crystal, case, functional, remark, result
Pmn21 WTe2(001) on Pnma BaCO3(001), -, r2SCAN+rVV10 with HSE06 band edges, this method failed a lab check: a barrier's change between two metals on one substrate, electron Schottky barrier 4.82 eV; hole Schottky barrier 1.45 eV
Fd-3m ZrW2(110) on Pm-3m RbHgF3(110), -, r2SCAN+rVV10, -, shortest nearest-neighbor distance across the interface 2.16 Å; interface dipole (ID) -1.09 eV
antifluorite Rh2P (111)/monoclinic LuTaO4 (010) stack, -, r2SCAN+rVV10, -, shortest nearest-neighbor distance across the interface 2.21 Å; interface dipole (ID) 0.45 eV
TiAl-terminated Ti3AlN (111) (antiperovskite structure) covered by AgMg (110), -, r2SCAN+rVV10, -, "work of separation W_sep 2.86 J m-2; effective work of adhesion min(W_sep, 2γ_metal) 2.18 J m-2; equilibrium wetting angle θ_eq 0 deg; interlayer distance at the interface 2.30 Å"
rhombohedral AgScO2 (01-12) contacted by trigonal PtSe2 (0001), -, r2SCAN+rVV10 with HSE06 band edges, this method failed a lab check: a barrier's change between two metals on one substrate, electron Schottky barrier 2.19 eV; hole Schottky barrier 1.33 eV
"AlxGa1−xSb (x = 0.875)–InAs heterointerface, pseudomorphic on GaSb(001)", -, HSE06 + spin-orbit coupling, -, conduction band offset ΔE_c (positive if lower in Al0.875Ga0.125Sb) -1.374 eV; valence band offset ΔE_v (positive if lower in InAs) 0.242 eV; calculated energy gap of Al0.875Ga0.125Sb 1.394 eV; calculated energy gap of InAs 0.263 eV
tetragonal HgI2 (001) contacted by CsCl-type HoHg (111), -, r2SCAN+rVV10 with HSE06 band edges, this method failed a lab check: a barrier's change between two metals on one substrate; 4f levels left out, electron Schottky barrier 0.21 eV; hole Schottky barrier 1.55 eV
cubic V3Sn (110)/orthorhombic BaMgF4 (010) stack, -, r2SCAN+rVV10, this method failed a lab check: work of separation, work of separation W_sep 1.24 J m-2
orthorhombic RbO (001)/tetragonal K2PdCl4 (201) stack, -, r2SCAN+rVV10, -, work of separation W_sep 0.46 J m-2; shortest nearest-neighbor distance across the interface 2.54 Å; interface dipole (ID) -2.91 eV
orthorhombic GeSe (100)/hexagonal MoSe2 (0001) heterointerface, -, r2SCAN+rVV10 with HSE06 band edges, -, valence band offset ΔE_v (positive if lower in MoSe2) 0.49 eV; conduction band offset ΔE_c (positive if lower in MoSe2) 0.42 eV
Sn substituting for Ga at the Pd(001)/GaAs(001) interface, 1.56×10¹⁴ cm⁻², r2SCAN, a lone dopant may differ; an idealized interface; this method failed its lab check on Si and Ge, energy change on moving the impurity from the main interface site to the Ga site in the bulk of GaAs 1.32 eV; energy at the Ga site in the seventh atomic layer of GaAs relative to the main interface site 1.01 eV; energy on the Ga site in the third GaAs atomic layer relative to the main interface site 0.45 eV; energy with respect to the main interfacial site when replacing gallium in the first atomic layer of GaAs 0.00 eV
amorphous SixZr1−xO2 (x = 0.9)/4H-SiC insulator-semiconductor interface, -, dielectric-dependent PBE0, a learned potential made the glass, calculated insulator band gap 9.391 eV
Pmc21 ScAlN2(110) [wurtzite (10-10)] on P-4m2 InGaP2(100) [zincblende (110)], -, r2SCAN+rVV10, -, work of separation W_sep 1.26 J m-2; shortest nearest-neighbor distance across the interface 1.75 Å; interface dipole (ID) -1.61 eV
CaFe2O4-type SrY2O4 (101)/monoclinic Zn3Mo2O9 (001) stack, -, r2SCAN+rVV10, -, work of separation W_sep 1.41 J m-2; shortest nearest-neighbor distance across the interface 1.89 Å; interface dipole (ID) -1.21 eV
amorphous ZrO2 with a largely disordered NbNi metal gate, -, r2SCAN, a learned potential made the glass, metal work function after separation from the dielectric 3.900 eV; work of separation W_sep without relaxation 3.491 J m-2
orthorhombic SrCaSi (100)/zircon-type TbPO4 (110) stack, -, r2SCAN+rVV10, -, work of separation W_sep 0.77 J m-2; shortest nearest-neighbor distance across the interface 2.36 Å; interface dipole (ID) -0.85 eV